Simulation summary

According to r²SCAN+rVV10, MoCl5 adsorbed on a full inhibitor layer of trimethoxy(propyl)silane (bound by Si(nPr)(OMe)3 → SiC5H13O2* + CH2O* + ½ H2; 2.0 per nm²) on clean Mo(110) surface (simulation cell cross-section 1.54 nm²) (remark: the adsorbed precursor is ionized, so this holds only at about one per cell) has a d_min(Cl_molecule–C_inhibitor) of 3.07 angstrom, a height of the precursor Mo atom above the topmost heavy atom of the undisturbed layer of 1.0 angstrom and a net Bader charge of the adsorbed molecule of -0.87 e.